Computed values

β-PbO (Pbcm) by HSE06+D3 -> net moment 0.00 μB per atom
ordered BeSnAs₁.₅P₀.₅ (C2, #5), S incorporated on the P sublattice by the study of a defect in HSE06 (with r2SCAN's lattice and size correction) -> defect's donor level by HSE06, below the conduction-band bottom 0.17 eV, defect's acceptor level by HSE06, above the valence-band top 1.27 eV, defect's deepest level by HSE06, from the nearer band edge 0.17 eV